## amorphous SiO$_{2}$ surface with 4.1 OH groups per nm², band of the bend of OH bonded to Si (mixed with the antisymmetric Si-O stretch of OH bonded to Si; the 2nd highest in wavenumber of 3 such; one mode per cell) at the reacting site after the step (O)2Hf(NEtMe)2* + H2O → (O)2Hf(NEtMe)(OH)* + HNEtMe (earlier: Hf(NEtMe)4 binds at O-H and loses NEtMe as HNEtMe, then the grafted group loses NEtMe as HNEtMe to another O-H), slab model with a cell area of 1.5 nm²
PBEsol results
remark: such values missed their lab check in r2SCAN+rVV10; one small patch, and a learned potential made the glass; the product may have lower forms
harmonic wavenumber: 923 cm^-1